DFT results

WC gives K2MgGeSe4 in I-42m (remark: doubtful: it includes the strain energy of another functional's geometry) an energy of formation of -1.01 eV per atom.